LDA on r²SCAN geometries predicts that the coherent twin boundary on (111) in Au (No. 225) (under 2% tensile biaxial strain in the plane) (remark: not checked against measurements) has a fault energy of 39.8 mJ/m².

LDA on r²SCAN geometries predicts that the coherent twin boundary on (111) in GaSb (No. 216) (a rotation twin, with 10×10²⁰ free electrons per cm³) (remark: not checked against measurements) has a fault energy of 12.9 mJ/m².

PBEsol on r²SCAN geometries predicts that the coherent twin boundary on (111) in InAs (No. 216) (a rotation twin, with 2×10²⁰ free electrons per cm³) (remark: not checked against measurements) has a fault energy of 16.9 mJ/m².

LDA on r²SCAN geometries gives the coherent twin boundary through the anions on (111) in ZrN (No. 225) (remark: not checked against measurements) a fault energy of 1131 mJ/m².

PBEsol on r²SCAN geometries gives the intrinsic stacking fault on (111) in GaP (No. 216) a fault energy of 38.5 mJ/m².

HSE06 on r²SCAN geometries predicts that the intrinsic stacking fault on (111) in AlSb (No. 216) (with 2×10²⁰ free electrons per cm³) (remark: not checked against measurements) has a fault energy of 25.6 mJ/m².

r²SCAN predicts that the intrinsic stacking fault on (111) in Ge (Fd-3m) (under 3% tensile strain along the plane's normal, counting the work against that constant stress) (remark: not checked against measurements) has a fault energy of 62.9 mJ/m².

LDA on r²SCAN geometries gives the shifted antiphase boundary on (110) in BeTe (F-43m) (after sliding sideways from the ideal structure) (remark: not checked against measurements) a fault energy of 608 mJ/m².

LDA on r²SCAN geometries gives the twin lamella three spacings thick on (111) in Ru (Fm-3m) (both faces together) (remark: not checked against measurements) a fault energy of -529 mJ/m².

PBEsol on r²SCAN geometries gives the I2 stacking fault on (0001) in a random wurtzite Al0.833In0.167N alloy (without segregation) (remark: the same calculation in r2SCAN missed its lab check) a fault energy of 124 mJ/m².

r²SCAN predicts that the superlattice intrinsic stacking fault on (111) in Al3Sc (Pm-3m) (with a shift of 1/3[-1-12], under 3% compressive strain along the plane's normal, counting the work against that constant stress) (remark: this method missed its lab check) has a fault energy of 160 mJ/m².

HSE06 on r²SCAN geometries predicts that the I1 stacking fault on (0001) in ZnO (No. 186) (under 3% compressive strain along the plane's normal, counting the work against that constant stress) (remark: not checked against measurements) has a fault energy of 53.3 mJ/m².

HSE06 on r²SCAN geometries predicts that the inclusion of four cubically stacked layers on (0001) in CdSe (No. 186) (both faces together) (remark: not checked against measurements) has a fault energy of 2.0 mJ/m².

RPBE on r²SCAN geometries gives the coherent twin boundary on (10-11) in Hf (No. 194) (remark: not checked against measurements) a fault energy of 169 mJ/m².

PBEsol on r²SCAN geometries gives the I2 stacking fault on (0001) in Ti (No. 194) (under 2% tensile biaxial strain in the plane) (remark: not checked against measurements) a fault energy of 343 mJ/m².

HSE06 on r²SCAN geometries predicts that the intrinsic stacking fault on (111) in C (No. 227) (with 2×10²⁰ free holes per cm³) (remark: not checked against measurements) has a fault energy of 312 mJ/m².

HSE06 on r²SCAN geometries predicts that the intrinsic stacking fault on (111) in GaAs (No. 216) has a fault energy of 45.5 mJ/m².

HSE06 on r²SCAN geometries gives the single Shockley stacking fault (3,1) on (0001) in SiC (No. 186) (4H polytype, Zhdanov numbers counted towards the Si face, with 10×10²⁰ free electrons per cm³) (remark: not checked against measurements; the cell has little or no gap) a fault energy of -44.4 mJ/m².

r²SCAN gives the intrinsic stacking fault on (111) in ZnSe (No. 216) (with 10×10²⁰ free holes per cm³) (remark: not checked against measurements) a fault energy of 19.6 mJ/m².

RPBE on r²SCAN geometries gives the I2 stacking fault on (0001) in Mg (No. 194) (remark: not checked against measurements) a fault energy of 33.2 mJ/m².

HSE06 on r²SCAN geometries predicts that the inversion domain boundary of the type IDB* on (11-20) in CdS (No. 186) (remark: not checked against measurements) has a fault energy of 110 mJ/m².

RPBE on r²SCAN geometries predicts that the coherent twin boundary on (111) in Al (No. 225) (under 3% compressive strain along the plane's normal, counting the work against that constant stress) (remark: not checked against measurements) has a fault energy of 65.2 mJ/m².

HSE06 on r²SCAN geometries gives the antiphase boundary on (110) in ZnTe (No. 216) (after sliding sideways from the ideal structure, under 3% compressive strain along the plane's normal, counting the work against that constant stress) (remark: not checked against measurements) a fault energy of 1281 mJ/m².

RPBE on r²SCAN geometries predicts that the coherent twin boundary on (111) in Pt (Fm-3m) (under 2% compressive biaxial strain in the plane) (remark: not checked against measurements) has a fault energy of 99.7 mJ/m².